Computed values

Zr2TiCo2Si3 (Cmc21) | r2SCAN | ΔE_f: -0.81 eV/atom
TiTa2Nb2 (C2/m, no. 12) | PBEsol | ΔE_f: 0.02 eV/atom
Rh3Co2Ru2Ti (Pmm2) | PET-OMat-S (machine-learned potential) | ΔE_f: -0.09 eV/atom
ZrSn2S6 (P-31m, no. 162) | PET-OMAD-S+D3(BJ) (machine-learned potential) | ΔE_f: -0.89 eV/atom
VTe4 (P4/mcc, no. 124) | r2SCAN (remark: doubtful: it includes the strain energy of another functional's geometry) | ΔE_f: -0.16 eV/atom
Ca2OS (Pmmn, no. 59) | r2SCAN | ΔE_f: -2.77 eV/atom
CsAsH2 (Cm, no. 8) | r2SCAN | ΔE_f: -0.32 eV/atom
Ti3WCu2 (P4/mmm, no. 123) | r2SCAN | ΔE_f: -0.04 eV/atom
SnGe3CSi7 (Cm, no. 8) | PBEsol | ΔE_f: 0.21 eV/atom
NbAu2 (I4/mmm, no. 139) | rVV10+SOC | ΔE_f: -0.15 eV/atom
MgHgZn2Se4 (I-42m, no. 121) | LDA (remark: doubtful: it includes the strain energy of another functional's geometry) | ΔE_f: -0.67 eV/atom
VMoCu10 (C2/m, no. 12) | PBEsol | ΔE_f: 0.22 eV/atom
Ta2TiNi3Al18 (C2, no. 5) | r2SCAN+rVV10 (remark: doubtful: it includes the strain energy of another functional's geometry) | ΔE_f: -0.27 eV/atom
In3GaSe4 (Pm, no. 6) | SevenNet-0+D3(BJ) (machine-learned potential) | ΔE_f: -0.51 eV/atom
Hf6FeSn2 (P-62m, no. 189) | PET-OMat-S (machine-learned potential) | ΔE_f: -0.34 eV/atom
In4AlSb5 (I-4m2, no. 119) | PET-MAD-S 1.6+D3(BJ) (machine-learned potential) | ΔE_f: -0.20 eV/atom
BeAg2SnTe3S (P1, no. 1) | PET-OMat-S (machine-learned potential) | ΔE_f: -0.26 eV/atom
Rh2NiAl4 (R-3m) | r2SCAN+rVV10 | ΔE_f: -0.85 eV/atom
Fe4P2O11 (P-1, no. 2) | r2SCAN (remark: not the ground state) | ΔE_f: -1.96 eV/atom
Ti2TaC2N (P-3m1) | PBEsol | ΔE_f: -1.19 eV/atom
Ba2GaSe (Cmcm, no. 63) | r2SCAN | ΔE_f: -1.39 eV/atom
Au2AgIn (I-4m2) | r2SCAN+SOC (remark: doubtful: it includes the strain energy of another functional's geometry) | ΔE_f: -0.15 eV/atom
Ti6ZnAs2 (P-62m, no. 189) | SCAN+rVV10 (remark: doubtful: it includes the strain energy of another functional's geometry) | ΔE_f: -0.69 eV/atom
Nb3AsS6 (P2_1/m, no. 11) | PBEsol | ΔE_f: -0.83 eV/atom